Computed values

We ran DFT (PBEsol) on LaBiAl2O6 (space group R32) ((0001) plane strained biaxially by +1%) and found that its volume per atom is 11.0 A^3/atom.